## ZnHg2SSe2 [Cmc21, #36]
r²SCAN results
lattice parameter a: 12.60 Å
lattice parameter b: 7.239 Å
lattice constant c: 6.807 Å
mass density: 7.024 g/cc
average nearest-neighbor distance: 2.458 Å
average distance between S and its 4 nearest neighbours: 2.462 Å

## VPdPt [Pmmn, #59], superlattice with a 2 + 2 repeat
LDA results
formation energy per atom: -0.5 eV per atom

## KNaTe [P4/nmm, #129]
PBEsol results
remark: doubtful
harmonic average of the effective mass of holes over crystal directions: 0.668 m₀

## CrFeIrPt [Pmm2], 1 + 1 superlattice
PBEsol+DMFT results
remark: not the ground state
calculated electronic band gap: 0.0 eV

## CoNiAlSi2 [P2/m, #10], superlattice with a 1 + 1 repeat
AM05 results
mean density of states in a window of roughly ±0.4 eV centred on EF: 0.247 states/eV per atom

## Zn2SeS [P-4m2, #115], superlattice with a 2 + 2 repeat
PBEsol results
harmonic average of the effective mass of holes over crystal directions: 0.298 m₀

## AgBi [Pmma, #51]
PBEsol results
formation energy per atom: 0.0 eV per atom

## post-perovskite calcium iridate
r²SCAN results
remark: doubtful
near-EF spin polarization: -43.91 %